Simulation summary

GW (G0W0@PBE) predicts that AlBN2 (space group Pmn21) has a calculated Eg of 5.6 eV.